When W diffusion along the Σ3(112)[1-10] symmetric tilt GB in bcc Mo is calculated with RPBE (remark: the same calculation in r2SCAN missed its lab check), the energy barrier for migration along [1-10] of the pair formed by W on a Mo site and a Mo vacancy is 1.43 eV and the energy barrier for migration along [11-1] of the pair formed by W on a Mo site and a Mo vacancy is 1.19 eV.